Simulation summary

r²SCAN gives CaLa3Ni8 (space group R3m) an interband contribution to ε2 at 0.5 eV of 52, an interband contribution to ε2 at 0.75 eV of 56, an interband contribution to ε2 at 1 eV of 61, an interband contribution to ε2 at 1.25 eV of 45, an interband contribution to ε2 at 1.5 eV of 29 and an interband contribution to ε2 at 2 eV of 20. r²SCAN gives InAu₄ (space group P2₁/c) a product of resistivity and electron mean free path along the least favourable axis of 19.4 ×10⁻¹⁶ Ω m². r2SCAN+rVV10 shifted to the HSE06 gap gives Ga₂SrBa₂As₄ (space group C2/m) a calculated E_onset − Eg of 0.08 eV, a lowest photon energy with direct absorption coefficient α_dir ≥ 10 μm⁻¹ of 1.78 eV, a direct absorption coefficient at 589 nm of 13 per μm and a limiting efficiency of a 0.5-micrometre-thick solar cell based on the direct absorption spectrum of 10.6 %. r2SCAN+U predicts that PbScPuO6 (space group P-31c) has a NN Pu–O separation of 2.00 Å, a NN Sc–O separation of 2.11 Å and a NN Pb–O separation of 2.54 Å.